First-principles data

Formula; Space group; System; Method; Conduction band minimum below the vacuum level [eV]
tetragonal TlInSe2; I4/mcm; (1 0 1) slab, 10.4 Å thin film; PBEsol; 3.62